Computed values

## Ca2NiN2 (space group C2/m, No. 12)
r2SCAN results
average Ni-site bond length (3 nearest neighbors): 1.856 angstrom